Crystal  Symmetry  Theory  Result  expt.
ScSiO  P4/nmm, No. 129  r²SCAN  G-modulus 61 GPa; elastic modulus 156 GPa  -
Zr₂AuBe₂ intermetallic  P4/mbm, No. 127  r²SCAN  crystal density 8.43 g/cc; formation energy with respect to competing phases -61 meV/atom; cohesion energy 4.93 eV atom⁻¹; DOS at the Fermi level 0.50 per eV per atom  -
chalcopyrite CuGaSe₂  -  DD-r²SCANH with spin-orbit coupling  calculated electronic band gap 1.27 eV  band gap 1.69 eV (single crystal)
SrGeSe₂  Pmc2₁, No. 26  HSE06  calculated smallest direct gap 1.23 eV; bandgap calculated with spin–orbit coupling (SOC) 1.11 eV  -